{"formula": "amorphous InGaZnO4", "case": "O atom (bonded to 1 In, 1 Ga and 1 Zn at 1.84 to 2.10 Å), defect-free, quenched sample 6", "xc": "HSE06 on r2SCAN geometries", "remark": "such values missed their lab check; a learned potential made the glass; the sign means little, as η is near 1", "quadrupole coupling C_Q of ¹⁷O [MHz]": -5.67}